Computed values

[GGA-PBE] NiZr₂ (#140), (101) surface plane, 6.0 Å thin film (remark: doubtful: it includes the strain energy of another functional's geometry): γ_surf = 1.74 J/m²